First-principles data

Q: What does DFT-r2SCAN give for Rh$_4$AsP (space group P4/mmm)?
A: The reflectivity for light of wavelength 450 nm is 50 %, the reflectivity for light of wavelength 550 nm is 49 %, the reflectivity for light of wavelength 633 nm is 49 % and the reflectivity for light of wavelength 650 nm is 49 %.